Computed values

Task: estimate the r2SCAN meta-GGA result for MnZn<sub>5</sub> (space group P-62m, no. 189).
Answer: theoretical bandgap energy 0.0 eV